According to rev-vdW-DF2, SiH2Cl2 on the clean W-terminated WC(0001) surface (molecularly adsorbed at 1.14 per nm²) (remark: at best metastable, as a reacted form is lower in r2SCAN+rVV10) has a length of the shortest adsorbate-to-surface Si-W bond of 2.51 Å.